At the r2SCAN level, a (01-15)-oriented surface of Al2Hf5N3 in R-3m shows a vacuum work function of 3.67 eV.
At the linear response in r2SCAN level, LaRhPdGe2 in P4/nmm shows an electron-phonon coupling strength of 0.41.
According to r2SCAN+rVV10, AgGeSiP3 in Cc has a G of 45 GPa and an E of 115 GPa.
According to r2SCAN, the (01-12) surface of BaInGeF in P3m1 (remark: may be polar) has a surface energy σ of 0.56 J/m^2.
According to Boltzmann equation in the hybrid HSE06, with Zn's mass set to 24.3, MgZnS2 in Pna2_1 (temperature: 300, grain: 20, mass of: Zn, mass: 24.3) has a κ_l,avg (grain size 20 nm, T = 300 K, BTE/HSE06, mass of one species changed) of 6.69 W/(m K).
According to HSE06, scheelite-type gadolinium orthovanadate has a theoretical E_g^dir of 4.48 eV.
At the the Bethe-Salpeter equation for an X-ray absorption spectrum (on r2SCAN's bands) level, BaSn(PO4)2 in C2/m shows a P K-edge XANES first-peak cross section (BSE) of 0.71 Mb.
At the r2SCAN level, a (021)-oriented surface of Ag2ZnGeTeS3 in Cm shows a surface energy σ of 0.39 J/m^2.